Task: estimate the EAM (force field) result for the (001) face of Fe2Ni3 in Immm, No. 71 (6.3 Å film).
Answer: surface energy γ 2.0 J m-2

Q: What does GGA-PBEsol give for the (0001) face of 4H-Ag (7.1 Å film)?
A: The surface energy γ is 1.0 J m-2.
Measurements on Ag (Fm-3m) find a mean surface energy of 1.12 J/m² (at the melting point).

Q: What does GGA-PBEsol give for the (001) face of anatase HfO2 (5.2 Å film)?
A: The surface energy γ is 1.4 J m-2.

Q: What does GGA-PBEsol give for the (110) face of ZrTi2N3 in I4/mmm, No. 139 (6.5 Å film)?
A: The surface energy γ is 1.4 J m-2.

Task: estimate the MACE-MPA-0+D3(BJ) (machine-learned potential) result for the (001) surface of HfTiO4 in P2/c (5.1 Å film).
Answer: surface energy γ 1.3 J m-2

Q: What does GGA-PBEsol give for the (11-20) face of Si2CGe in R3m, No. 160 (5.0 Å film)?
A: The surface energy γ is 0.8 J m-2.

Task: estimate the PW91 result for the (11-20) surface of ScGaN2 in P3m1 (8.4 Å film) (remark: doubtful: it includes the strain energy of another functional's geometry).
Answer: surface energy γ 1.5 J m-2

Task: estimate the GGA-PBEsol result for the (010) face of Ti2SiGe in C2/m, No. 12 (7.3 Å film).
Answer: surface energy γ 1.8 J m-2

Q: What does SevenNet-0+D3(BJ) (machine-learned potential) give for the (11-20) face of Mg2CdZnS4 in P3m1, No. 156 (10.1 Å film)?
A: The surface energy γ is 0.7 J m-2.

Task: estimate the PET-OMAD-S (machine-learned potential) result for the (100) face of CsPbBr3 in I4/mcm, No. 140 (16.2 Å film).
Answer: surface energy γ 0.1 J m-2

Q: What does GGA-PBE give for the (110) surface of RuIr in P4/mmm (7.6 Å film) (remark: doubtful: it includes the strain energy of another functional's geometry)?
A: The surface energy γ is 3.1 J m-2.

Task: estimate the GGA-PBE result for the (11-20) surface of MoRu in P-6m2 (6.8 Å film) (remark: doubtful: it includes the strain energy of another functional's geometry).
Answer: surface energy γ 2.7 J m-2